We ran r²SCAN+rVV10 on ordered Sr0.5Ca0.5MgAg2 (Pmm2) (+2.4% (010) biaxial strain) and found that its density of states within about 0.2 eV of the Fermi level is 0.439 states/eV per atom.
We ran optB88-vdW on ordered LaYO2I1.5Br0.5 (I4mm) and found that its formation energy is -3.24 eV/atom.
When ZnAc2O4 (I4/mmm) (+0.5% (001) biaxial strain) is calculated with AK13, the electron effective mass is 0.62 m_e.
We ran DFT-PBEsol on Y4Ru2NiGa (R-3m) and found that its formation energy is -0.38 eV/atom.
We ran SCAN on hexagonal WSi2 (P6222) (ε_[0001] = +2%, uniaxial) and found that its calculated band gap is 0.37 eV. In the lab, WSi2 (hexagonal, P6222) shows a band gap of 0.4 eV (film, resistivity vs temperature).
When PtInPb (P4/nmm) is calculated with DFT-PBEsol, the calculated band gap is 0.00 eV.
We ran DFT (r2SCAN) on MgS (P63mc) (P63mc starting geometry) and found that its lowest optical phonon at the zone centre (negative if imaginary) is 65.42 cm⁻¹, its mean electronic relative permittivity is 3.760, its long-wavelength refractive index (mean over directions) is 1.939 and its birefringence (extraordinary less ordinary index) is 0.011. In the lab, MgS (Fm-3m) shows a refractive index of 2.271 (at 589 nm, 298 K). In the lab, MgS (rock-salt, Fm-3m) shows an electronic permittivity of 5.11.
When FeZr2Ga2 (P4/mbm) is calculated with PET-OMat-S (machine-learned potential), the formation energy is -0.39 eV/atom.
We ran PET-OMat-S (machine-learned potential) on TiAlBr6 (R-3) and found that its formation energy is -1.18 eV/atom.
When C9H5N (P-1) (+1.5% (001) biaxial strain, out-of-plane dimension fixed) is calculated with rVV10, the electron effective mass is 2.12 m_e.
We ran SevenNet-l3i5 (machine-learned potential) on LaRuRhPt3 (Imma) and found that its volume is 18.6 Å³/atom.
We ran hybrid DFT (HSE06) on In2Ga2PAs3 (Cmm2) and found that its volume is 24.9 Å³/atom.